DFT results

With PBEsol+DMFT, we obtain for a (001)-oriented film of TiNiCu2 (~10 Å thick ({001} of the parent tetragonal lattice), outermost Cu replaced by Al) a maximum long-time d-shell magnetic moment in the paramagnetic phase of 0.121 Bohr magnetons, a highest instantaneous on-site magnetic moment of the d electrons of 1.652 Bohr magnetons and a mass enhancement m*/m of 1.183.
With N12-SX, we obtain for FrTl2Cl3 (100) [#139] (t_film = 4.7 Å) (remark: doubtful: it includes the strain energy of another functional's geometry) a specific surface energy of 0.1 J/m^2.
Calculations on a Zn substitutional on Si in CdI2-type silicon disulfide (substitution level 1/9) with HSE06+D3(BJ) yield a calculated widest gap in the density of states around E_F of 1.643 eV and a calculated energy separation between the highest filled and lowest empty states of 0.000 eV.
With r2SCAN, we obtain for La2PtCuGe4 (010) [#38] (t_film = 8.7 Å) a calculated VBM–CBM gap of 0.0 eV.
Calculations on an In substitutional on Sn in PtAu2Sn3 [#167] (substitution level 1/12) with r²SCAN+SOC yield a DOS within ~0.4 eV of E_F of 0.369 states/eV per atom.
Calculations on RbSb (010) [#14] (t_film = 10.7 Å) with r2SCAN yield an ionization potential of 3.0 eV.
With PBEsol, we obtain for a neutral Mo vacancy in W2Mo [#65] (24-atom cell, W-rich growth conditions) an E_form of 3.6 eV.
Calculations on Sc2Zn3Al [P63/mmc] with vdW-DF3-opt1 yield a DOS within ~0.4 eV of E_F of 0.795 states/eV per atom.
With PBEsol, we obtain for Co2PtPd [P4/mmm] a lattice constant a of 2.646 Å and a unit-cell edge length c of 14.66 Å.
Calculations on Cs2YbCl4 [#139] with HSE06 (remark: doubtful) yield a calculated VBM–CBM gap of 2.8 eV.
Calculations on a (010)-oriented film of copper indium sulfide (CuInS2) (film thickness ~8 Å, plane indexed on the ordered lattice, Se replacing the outermost S atoms) with PBEsol yield an ionization potential of 5.2 eV.
Calculations on neutral Ti on the Ga site (site 3 of 4) in Sc2TiGa9 [#123] (simulation box of 24 atoms) with r2SCAN yield a DOS within ~0.4 eV of E_F of 0.462 states/eV per atom.